Simulation summary

[RPBE] Ni3Pd13 in Amm2, (111) surface: DFT (RPBE) adsorption energy for H* = -0.39 eV, DFT (RPBE) adsorption energy for S* = -1.63 eV, RPBE adsorption energy difference E_ads(H) − E_ads(S) = 1.25 eV